First-principles data

Formula  Symmetry  System  Method  Remark  Work function [eV]
Ca<sub>4</sub>LaSe<sub>5</sub>  -  (001)-oriented film, approximately 15 Å thick, {100} in cubic notation  HSEsol+SOC  -  2.6
ScCo<sub>6</sub>Ge<sub>4</sub>Si<sub>2</sub>(10-11) surface  P6/mmm  7.4 Å slab  r2SCAN  -  5.0
Mo<sub>2</sub>Se<sub>3</sub>Te  Pm  two-dimensional (2D) nanosheet, 2 layers thick  rVV10  doubtful  5.3
LaPtGe3  I4mm  (100) surface, 9.0 Å film  HISS  -  3.9
Ba3Pd2Ga2  Immm  (100) surface, 8.7 Å film  vdW-DF-cx  -  1.9
La<sub>3</sub>IrPt(001) surface  C2/m  9.4 Å slab  r²SCAN+SOC  -  2.6
ThCr2Si2-type TbFe2Ge2  I4/mmm  (100) surface, 4.0 Å film  PBEsol  -  4.3
Mo<sub>2</sub>CoB<sub>2</sub>  -  (100)-oriented film, ca. 11 Å thick, outermost cobalt exchanged for iron  PBEsol  -  4.6
β-tungsten monoboride(100) surface  -  6.3 Å slab  r²SCAN+rVV10  -  4.9
Ta<sub>5</sub>Rh(110) surface  P4/mmm  9.2 Å slab  r2SCAN  -  4.7
WRu6Al5  Cmmm  (010) surface, 12.7 Å film  HSE06  -  4.7
RhZnSn(110) surface  F-43m  8.6 Å slab  r2SCAN  -  4.4
CaAs2  P21/m  (010) surface, 3.8 Å film  SCAN  -  4.1
Mn<sub>2</sub>Fe<sub>2</sub>Co(10-11) surface  R-3m  4.2 Å slab  PBEsol  doubtful  4.6
VWMoGe<sub>6</sub>(100) surface  Fmm2  4.6 Å slab  MS0  -  4.5
MnCo<sub>2</sub>Al<sub>3</sub>(110) surface  P4/mmm  8.0 Å slab  PBEsol  -  4.8
RhO2  Pa-3  (110) surface, 6.8 Å film  LDA  -  5.9
NbSi(001) surface  P2<sub>1</sub>3  7.5 Å slab  HSE12s+SOC  -  4.0
V<sub>8</sub>Ni(100) surface  I4/mmm  4.3 Å slab  r2SCAN  doubtful: the cells may be in different spin or electronic states, so their differences needn't come from the stated change  3.7
Zr<sub>3</sub>SiO(100) surface  Cmcm  7.0 Å slab  r2SCAN  -  3.1
TaMoS<sub>2</sub>Te<sub>2</sub>  Pm  two-dimensional (2D) nanosheet, thickness 1 layer  OFR2  doubtful  4.8
Ti<sub>2</sub>Ta<sub>2</sub>Ru<sub>3</sub>Cu(11-20) surface  R3m  6.6 Å slab  r²SCAN+D3(BJ)-ATM  -  4.5
Co<sub>8</sub>N(111) surface  Fm-3m  12.3 Å slab  HSE06  doubtful: the run may have ended in a false, metastable or unconverged electronic or spin state  4.7
In3SeF7  -  neutral F vacancy (site 1 of 3) in a sheet, 33-atom cell  PBEsol  doubtful  4.5
SrNiCu<sub>2</sub>Ga<sub>4</sub>(10-10) surface  R-3m  3.6 Å slab  r2SCAN  -  4.0
WAg  Cmme  (001) surface, 9.3 Å film  HSEsol  -  4.6
Sr<sub>2</sub>Cu  -  (110)-oriented film, ca. 8 Å thick, outermost copper exchanged for magnesium  PBEsol  -  3.0
Ni<sub>2</sub>Cu(101) surface  I4<sub>1</sub>/amd  10.3 Å slab  r²SCAN+rVV10  -  4.7
MoVS<sub>4</sub>  -  two-dimensional (2D) nanosheet  LDA  -  6.2
NiTa<sub>2</sub>Se<sub>6</sub>  C2/m  two-dimensional (2D) nanosheet, 2 layers thick  r²SCAN+rVV10  -  5.3
Heusler MnRu<sub>2</sub>Sn(110) surface  -  4.3 Å slab  r2SCAN  not the ground state; doubtful  4.4
Hf2Sn  -  (001) film, about 14 Å thick, with Ti for the outermost Hf  r2SCAN  -  3.3